First-principles data

Calculations on Mn substituting for Si at the (114)[1-10] symmetric tilt grain boundary in C11b MoSi2 (substituting on the most open Si site, one solute atom per 0.81 nm²) with DFT (r2SCAN) (remark: not checked against measurements) yield a segregation energy from a substitutional site in bulk MoSi2 (negative if bound) of -0.86 eV.